Simulation summary

InAl3AsSb3 in Cm, +2% biaxial strain in the (001) plane by hybrid DFT (HSE06) → calculated band gap 0.88 eV
MoWTiTa in F-43m, cubic by DFT (LDA) → calculated band gap 0.00 eV
Zn2Pb3Se5 in R3m, rhombohedral, +2% biaxial strain parallel to (0001), zero out-of-plane strain by DD-RSH-CAM → calculated band gap 1.40 eV
B4PAs2Sb in Pmm2 by HISS+SOC → calculated band gap 1.57 eV
Al2PBi in I-42d, tetragonal, uniaxial strain ε = -1.5% along [001] by DSH → calculated band gap 1.34 eV
ordered Al0.6Ga0.4Sb0.4As0.6 in Cm, monoclinic, +1% biaxial strain parallel to (001), zero out-of-plane strain by HISS → calculated band gap 1.74 eV
BiAlMg2O6 in R3, rhombohedral by hybrid DFT (HSE06) → calculated band gap 3.26 eV
AgLiB2O4 in I-4, tetragonal by optB86b-vdW → calculated band gap 2.63 eV